Calculations on La₃YIn₄ (P4/mmm) (+1.5% uniaxial deformation along [100]) with MACE-MPA-0 (machine-learned potential) yield a total energy per atom referenced to zero strain of 0.331 meV/atom and a uniaxial stress (tension positive) of 0.218 GPa.
Calculations on y-Y₂Si₂O₇ (under biaxial strain of +0.5% in the (010) plane) with MACE-MPA-0 (machine-learned potential) yield a total energy per atom referenced to zero strain of 0.341 meV/atom and an avg. in-plane stress (+ = tension) of 0.825 GPa.
Calculations on perovskite SrSnO₃ (Pnma) (+5.4% shear deformation between [001] and [010]) with PET-OMat-S+D3(BJ) (machine-learned potential) yield a total energy per atom referenced to zero strain of 9.512 meV/atom and a shearing stress (τ) of 4.170 GPa.
Calculations on Li₅HCl₄ (I4/mmm) (-1% uniaxial deformation along [110]) with DFT (r2SCAN) yield a total energy per atom referenced to zero strain of 0.381 meV/atom and a uniaxial stress (tension positive) of -0.590 GPa.
With DFT (r2SCAN), we obtain for HfZr₂Pd₄As₄ (Pm) (+1.5% uniaxial deformation along [001]) a total energy per atom referenced to zero strain of 2.031 meV/atom and a uniaxial stress (tension positive) of 2.417 GPa.
With DFT (r2SCAN), we obtain for Ag₃HfF₇ (Cm) (-1.2% uniaxial deformation along [100]) a total energy per atom referenced to zero strain of 0.273 meV/atom and a uniaxial stress (tension positive) of -0.440 GPa.
With rev-vdW-DF2, we obtain for Sn5S6Te4 (P3m1) (-1.6% biaxial strain in the (0001) plane) (remark: doubtful) a total energy per atom referenced to zero strain of 4.292 meV/atom.
With PET-OMat-S (machine-learned potential), we obtain for TiVWCo₉ (R3m) (under biaxial strain of -3.6% in the (112̄0) plane) a total energy per atom referenced to zero strain of 41.97 meV/atom and an avg. in-plane stress (+ = tension) of -16.94 GPa.